{"formula": "quartz (silicon(IV) oxide)", "sg": "P3₂21", "case": "S–Sn defect pair (S_O–Sn_Si), charge +1, spin 1/2, about C1 symmetry, nucleus: S with 1 Si at 2.17 Å and 1 Sn at 2.45 Å, part of the defect and with the most spin", "xc": "PBEsol on HSE06 geometries", "remark": "the isotropic part lacks core polarization", "³³S Fermi contact hyperfine coupling [MHz]": 16.8, "uniaxial hyperfine constant (A∥ − a)/2 of sulfur-33 [MHz]": 71.1}
{"formula": "defect complex of an oxygen vacancy and an added fluorine atom near the a-La₂O₃/a-SiO₂ heterointerface", "case": "2.4 angstroms inside the La₂O₃ (amorphous) from interface 1", "xc": "HISS", "remark": "one site in one model; a lower structure may be missing; not checked against measurements", "F binding energy with E_F at the valence band edge of a-La₂O₃ (free-atom reference, positive = bound) [eV]": 3.39, "E_b(F) at E_F = midgap of a-La₂O₃ (vs. free F atom, E_b > 0 means bound) [eV]": 6.07}
{"formula": "β-Ga2O3", "sg": "C2/m", "case": "Be on Ga's site next to In on Ga's site, charge +1, spin 1, on the Ga site with 4 O at a mean 1.84 Å and the Ga site with 6 O at a mean 2.00 Å, about C1 symmetry, nucleus: In with 6 O at 2.06 to 2.26 Å, part of the defect, 2.26 Å from the atom with the most spin", "xc": "DD-PBE0 on HSE06 geometries", "remark": "the isotropic part lacks core polarization", "A_iso(¹¹⁵In) [MHz]": -37.5, "axial hyperfine parameter b for indium-115 (with A∥ = a + 2b) [MHz]": -0.77}
{"formula": "metallic silver (Ag)", "sg": "Fm3̄m", "case": "Cl–vacancy complex, Cl neighboring 12 Ag, incl. vacancy formation, μ_Cl from Cl₂(g)", "xc": "RPBE on rescaled r2SCAN geometries", "remark": "not checked against measurements", "solution energy E_sol excluding zero-point energy [eV]": 0.36, "dissolution energy with r2SCAN zero-point correction [eV]": 0.37}
{"formula": "amorphous In-Zn oxide (In:Zn = 2:1)", "case": "In atom (neighbours O at 2.03, 2.10 and 2.14 Å; H at 1.74 Å; nearest metal Zn at 3.25 Å; 1.74 Å from the defect) at an O vacancy holding one H (charge -1; as H on metal; the missing O was bonded to 3 In; nearest metals In at 1.8 Å, In at 2.1 Å, In at 2.7 Å, In at 3.5 Å and In at 3.6 Å)", "xc": "LAK on r2SCAN geometries", "remark": "such values missed their lab check, which had only other elements; a learned potential made the glass; it may ionize in a larger cell; metals trap two of the electrons, and in HSE06 such forms are almost never as stable as charge +1", "¹¹⁵In quadrupolar coupling constant C_Q [MHz]": -327, "η_Q": 0.27}
{"formula": "reaction Si2Cl6* → SiCl2SiCl3* + Cl* on Si-terminated PtSi(011) (axes b < a < c) precovered with 5.7 Cl per nm²", "case": "surface cell area 1.58 nm²", "xc": "harmonic transition-state theory on optB88-vdW//rev-vdW-DF2", "remark": "the same calculation in rev-vdW-DF2 missed its lab check on clean surfaces' barriers; the surface itself rearranges; DFT didn't follow the whole path; may be too fast, as any rise to the separated fragments isn't counted", "log10 of the forward rate constant in s⁻¹ at 200 °C": -10.5, "log10 of the forward rate constant in s⁻¹ at 300 °C": -6.7, "log10 of the forward rate constant in s⁻¹ at 400 °C": -3.9, "log10(s_r) at 300 °C, with s_r the reactive sticking coefficient without blocking by the layer": -19.7}
{"formula": "α-Al2O3", "sg": "R-3c", "case": "Be on Al's site, charge +2, spin 3/2, about C3 symmetry, nucleus: Al with 6 O at 1.85 to 1.97 Å, 3.41 Å from the atom with the most spin, mean of 3 alike", "xc": "DD-PBE0 on HSE06 geometries", "aluminum-27 nuclear quadrupole coupling eQV_zz/h [MHz]": 1.96, "atomic spin population (Voronoi partitioning) [electrons]": -0.001}
{"formula": "elementary step *SiCl₄ → *SiCl₃ + *Cl on Si-terminated C54-TiSi₂(111) in the presence of 8.8 preadsorbed CH₃ per nm²", "case": "surface cell area 1.36 nm²", "xc": "rev-vdW-DF2", "remark": "the surface itself rearranges; may include a further rebuilding of the surface; the barrier may be too low, as DFT didn't follow the whole path", "Cl-Si separation at the saddle point for the dissociating bond [angstrom]": 3.02, "transition-state imaginary-mode wavenumber with immobile slab atoms, sign dropped [cm-1]": 20, "net Bader charge on the adsorbate in the activated complex [e]": -0.91, "ZPE correction to the forward barrier [eV]": -0.05}